## the gas-phase dissociation Ti(OMe)2 → Ti(OMe) + OCH3
CCSD(T)//ωB97X-D3(BJ) results
remark: not checked against measurements; a ground state's spin is unsure
bond dissociation energy at 0 K: 5.27 eV